Simulation summary

With MS0, we obtain for VSnS3Se in Pm (remark: doubtful: it includes the strain energy of another functional's geometry) a formation energy of -0.6 eV per atom.
Calculations on LiVN2 in I-42d with PET-MAD-S 1.6 (machine-learned potential) yield a bulk modulus of 90 GPa.
Calculations on NaFeO3 in R-3 with r²SCAN yield a theoretical smallest direct gap of 1.584 eV.
With evGW0@PBEsol, we obtain for ZnSe a theoretical smallest direct gap of 2.524 eV. Experiment gives it a band gap of 2.58 eV (sphalerite, at Γ).
Calculations on In2CO in R-3m with MACE-MPA-0 (machine-learned potential) (remark: without LO-TO splitting) yield a highest zone-center phonon of 499 cm⁻¹.
With GGA-PBEsol, we obtain for Mg2Zn3STe4 in R3m (+1.5% biaxial strain in the (11-20) plane) a theoretical band gap of 1.0 eV.
Calculations on Ti3AlN in P4/mbm with GGA-PBEsol yield a density of states within about 0.4 eV of the Fermi level of 0.848 states/eV per atom.
Calculations on WCo2Ni in I4/mmm with r²SCAN (remark: without LO-TO splitting) yield a highest zone-center phonon of 258 cm⁻¹.
Calculations on CsLiMnTe2 in I-4m2 (+0.8% biaxial strain in the (001) plane) with HSEsol (remark: not the ground state) yield a lowest optical phonon at the zone centre (negative if imaginary) of 49.34 cm⁻¹.
With HSE, we obtain for NbPd6Sb in P4/mmm (remark: doubtful: it includes the strain energy of another functional's geometry) a formation energy of -0.5 eV per atom.
Calculations on Ba2MgCl6 in P-62m with r²SCAN+D3(BJ) yield a hole mass (harmonic mean over directions) of 1.325 m_e.
Calculations on AgAlSe2 in P-4m2 (-0.75% biaxial strain in the (001) plane) with r²SCAN (remark: without LO-TO splitting) yield a highest zone-center phonon of 402 cm⁻¹.